Simulation summary

* O5TiZn4 (P-6m2, no. 187): r2SCAN+U ρ 5.27 g/cm3, E_hull (compound itself excluded from the hull) 193 meV/atom, DOS at the Fermi level 0.21 per eV per atom